Computed values

| crystal | case | theory | remark | ΔEel(separated reactants → TS1, Si–O formation + H transfer) [kJ mol⁻¹] |
|---|---|---|---|---|
| oxidation of Si(SiH₃)₂F-H at its Si-H bond by H₂O₂ with added NH₃ in aqueous solution (cluster model of Si) | multi-step oxidation pathway, 3 extra explicit waters, 1 mol L⁻¹ pre-associated etchant | ωB97M-V/SMD//B3LYP-D4 | this method missed its lab check; no saddle was found, so a constrained structure stands in for it | -17.6 |